{"formula": "3C-SiC", "sg": "F-43m, cubic", "case": "indium substituting for carbon, net charge: +2, number of unpaired electrons: 3", "xc": "r2SCAN", "displacement of In from the lattice site [Å]": 0.00}
{"formula": "zincblende GaP", "sg": "F-43m, cubic", "case": "indium substituting for gallium, charge state q = 0", "xc": "r2SCAN", "displacement of In from the lattice site [Å]": 0.00}